DFT results

crystal; space group; system; theory; density of states within about 0.4 eV of the Fermi level [states/eV per atom]
Cu2HgGeS2Te2; Fmm2; Zn on the Cu site (Zn_Cu), 1 out of 8; DFT (LDA); 0.159